Task: estimate the DFT-PBEsol result for Co₂PbBaO₆ (P6̄m2) (ferromagnetic configuration).
Answer: volume 12 Å³ per atom

Q: What does DFT-r2SCAN give for Mo₂V (I4/mmm)?
A: The volume is 15 Å³ per atom.

Q: What does DFT-r2SCAN give for Ta₂Na₂Se₃S (P3m1) (+1% biaxial strain parallel to (0001))?
A: The volume is 20 Å³ per atom.

Q: What does DFT-PBEsol give for CuSrO₆I (P3̄1c)?
A: The volume is 14 Å³ per atom.

Q: What does MACE-MPA-0 (machine-learned potential) give for Sc₂B₃N₅ (I4̄m2)?
A: The volume is 9 Å³ per atom.

Q: What does PET-OMAD-S+D3(BJ) (machine-learned potential) give for C₃H₉ClPb (P2₁/m) (P = 4 GPa)?
A: The volume is 9 Å³ per atom.

Task: estimate the rVV10 result for C16H4F6P2O2 (P-1).
Answer: volume 12 Å³ per atom

Task: estimate the PET-OMat-S (machine-learned potential) result for PdFe₄Mn₅ (P4/mmm).
Answer: volume 12 Å³ per atom